{"compound": "amorphous In-Ga-Zn oxide (In:Ga:Zn = 10:1:1)", "system": "O atom (bonded to 3 In and 1 Zn; 2.88 Å from the defect) at an O vacancy with one H 2.5 Å away (charge -1; as H on metal; the missing O was bonded to 3 In and 1 Ga; the metals nearest to the vacant site are Ga at 1.6 Å, In at 2.1 Å, In at 2.2 Å, In at 2.4 Å and In at 3.6 Å)", "method": "r2SCAN meta-GGA", "remark": "such values missed their lab check; a learned potential made the glass; the structure isn't a minimum in HSE06; metals trap two of the electrons, and in HSE06 such forms are almost never as stable as charge +1", "quadrupole coupling C_Q of ¹⁷O [MHz]": -2.90, "field-gradient asymmetry η": 0.86}
{"compound": "cobalt aluminide", "space_group": "#221", "system": "under uniaxial compression along [110], all other stress components relaxed", "method": "RPBE", "true compressive stress (at 12% compressive strain) [GPa]": 25.0, "true compressive stress (at 13% compressive strain) [GPa]": 24.9, "true compressive stress (at 14% compressive strain) [GPa]": 24.1}
{"compound": "the gas-phase dissociative electron attachment e⁻ + AsMe2(tBu) → AsMe(tBu) + CH3⁻", "method": "ωB97M-V//ωB97X-D3(BJ)", "remark": "not checked against measurements", "thermochemical threshold energy at 0 K [eV]": 2.70}
{"compound": "reaction Al(C2H5)(Cp)* → Al(Cp)* + C2H5* on Al/Rh-terminated RhAl(110)", "method": "harmonic transition-state theory on RPBE//rev-vdW-DF2", "remark": "an adsorbate's ring lies on the surface, and has nearly left its metal", "log10 of the forward rate constant in s⁻¹ (200 °C)": 5.1, "log10 of the forward rate constant in s⁻¹ (300 °C)": 6.6, "log10 of the forward rate constant in s⁻¹ (400 °C)": 7.7}
{"compound": "β-Ga2O3:V (C2/m, [V] = 6.3×10²⁰ cm⁻³, on 1.67% of Ga sites)", "system": "periodic neutral impurity centers, 6 O in the first coordination shell, pristine r2SCAN lattice vectors, non-SOC calculation", "method": "r2SCAN meta-GGA", "remark": "not checked against measurements", "band velocity relative to the undoped band's (corrected for the array's band folding, conduction band, at the level that one electron per dopant would reach)": 0.98, "spectral weight kept by the unfolded band (conduction band, at the level that one electron per dopant would reach) [%]": 98, "share of the band on V (conduction band, at the level that one electron per dopant would reach) [%]": 1.2, "share of the band on the replaced atom before doping (conduction band, at the level that one electron per dopant would reach) [%]": 0.9}
{"compound": "bare (-111)-oriented monoclinic HfO2 surface", "system": "one impact of a neutral 25 eV C atom, incident at 90° to the surface plane, undeflected path 0.80 Å from O and 1.59 Å from Hf, respectively 1.2 and 1.2 Å beneath the highest host atom, depth positive below that atom, target temperature 0 K", "method": "r²SCAN molecular dynamics", "remark": "one trajectory, not a mean", "distance from the projectile to its nearest atom (at 0.4 fs) [Å]": 3.52, "distance from the projectile to its nearest atom (at 3.6 fs) [Å]": 3.07, "distance from the projectile to its nearest atom (at 6.7 fs) [Å]": 2.69, "distance from the projectile to its nearest atom (at 9.8 fs) [Å]": 2.10, "distance from the projectile to its nearest atom (at 12.9 fs) [Å]": 1.53, "distance from the projectile to its nearest atom (at 16 fs) [Å]": 1.06}
{"compound": "pyridine adsorbed on bare α-Al2O3(1-102)", "system": "coverage 0.82 × 10¹⁴ cm⁻², molecular state", "method": "HSE06-D3//r²SCAN+rVV10", "adsorption energy (negative if bound) [eV]": -1.85}
{"compound": "amorphous 5:1:3 indium-gallium-zinc oxide", "system": "Zn atom (bonded to 4 O; 2.80 Å from the defect) at an O vacancy holding one H (charge +1; as H on metal; the missing O was bonded to 2 In and 2 Zn; nearest metals In at 1.9 Å, Zn at 2.0 Å, Zn at 2.4 Å, In at 2.6 Å and Ga at 3.5 Å)", "method": "r2SCAN meta-GGA", "remark": "not checked against measurements; a learned potential made the glass; without the cell's charged background, about 0.2 eV higher per unit of positive charge; with the core hole its sign may differ", "initial-state Zn 1s binding-energy shift (relative to its element's mean in the defect-free film) [eV]": 0.25, "initial-state Zn 1s binding-energy shift (relative to the same atom without the defect) [eV]": 0.06}
{"compound": "bare Ta(110) surface", "system": "ordered monolayer of the alcohol C8H18O (R-OH → RO* + ½ H2, R = octyl), molecular coverage 4.35 nm⁻², 1 per periodic cell", "method": "optB88-vdW on rev-vdW-DF2 geometries", "remark": "not checked against measurements; noisy by about 0.05 eV", "work function of the uncoated surface [eV]": 4.99}
{"compound": "transition state of the gas-phase ligand exchange Ti(N(CH3)2)3Cp + AlH3 → TiH(N(CH3)2)3 + AlH2Cp", "system": "elementary reaction 1 of 2 in the spin-singlet route", "method": "ωB97X-D3(BJ)", "Al-C distance (bond that the reaction forms) [Å]": 2.27, "Al-C Mayer bond order (bond that the reaction forms)": 0.42}
{"compound": "hexagonal La2O3(0001) hydroxylated to 10.0 OH groups per nm²", "system": "band of the O-H stretch of weakly hydrogen-bonded OH bonded to three La (the lower in wavenumber of 2 such; one mode per cell) at the reacting site before the step O-H* + HfCl4 → O-HfCl3* + HCl, 1.2 nm² supercell", "method": "r²SCAN+rVV10", "remark": "not checked against measurements; one of several forms of this termination", "infrared intensity (per cell, field normal to the surface) [km/mol]": 6.2}
{"compound": "surface reaction (CH3)3CNH2_ads → CH3C(CH2)(CH3)NH2_ads + H_ads on single-crystal Pt(111)", "method": "r²SCAN+rVV10//rev-vdW-DF2", "remark": "the same calculation in rev-vdW-DF2 missed its lab check", "activation barrier from the adsorbed reactant [eV]": 0.76, "energy of the transition state relative to the gas-phase reactant [eV]": -1.07}
{"compound": "amorphous indium aluminum zinc oxide (In:Al:Zn = 3:1:2 in atomic ratio) with interstitial hydrogen", "system": "number of atoms: 154, sample index: 1, Fermi level: CBM, reference: ½H2", "method": "HSE06 hybrid DFT", "remark": "a learned potential made the glass; not checked against measurements", "formation energy at the most stable site (charge +1) [eV]": -1.07, "formation energy at the most stable site (charge -1, counting only the hydride at -1) [eV]": 0.70}
{"compound": "conversion of surface-bound WF6 and Si(CH3)3 into surface-bound WF5 and SiF(CH3)3 on W(110)", "method": "r²SCAN+rVV10//rev-vdW-DF2", "remark": "the same calculation in rev-vdW-DF2 missed its lab check; an adsorbed state has a lower form, perhaps behind a barrier; the path may rise further; a lower path, on which other bonds change too, may exist; only an estimate, as no saddle converged; further bonds break past the saddle", "activation barrier from the separately adsorbed reactants [eV]": 0.68}
{"compound": "amorphous 3:2:1 indium-gallium-zinc oxide", "system": "Zn atom (neighbours O at 1.94, 2.00 and 2.09 Å; H at 1.53 Å; nearest metal Ga at 3.02 Å; 1.53 Å from the defect) at an O vacancy holding two H (charge 0; as two H on metals; the missing O was bonded to 1 In, 1 Ga and 1 Zn; nearest metals Ga at 1.8 Å, Zn at 1.9 Å, In at 2.2 Å, Ga at 3.2 Å and Ga at 3.5 Å)", "method": "LAK on r²SCAN geometries", "remark": "such values missed their lab check; a learned potential made the glass", "quadrupole coupling C_Q of ⁶⁷Zn [MHz]": -31.7, "field-gradient asymmetry η": 0.80}
{"compound": "borophosphosilicate glass with three B and two P to 14 Si (modelled as Si28B6P4O75)", "system": "reaction Si-O + HCl → Si-Cl + H-O of one molecule with one Si-O bond, mean over 3 typical bonds", "method": "rev-vdW-DF2 on r²SCAN+rVV10 geometries", "remark": "the same calculation in r2SCAN+rVV10 missed its lab check on reaction energies; the glass is a bond-switching model; at some sites the attacked bond doesn't fully break", "reaction energy (from the free gas and the empty glass, negative if favourable) [eV]": 1.14}